formula	case	functional	Se–Cl interatomic distance [Å]	Se–N interatomic distance [Å]	chlorine–selenium–nitrogen angle [°]
gaseous SeCl(NEt2)	name: chloro(diethylamido)selenium	ωB97X-D3(BJ)	2.209	1.780	102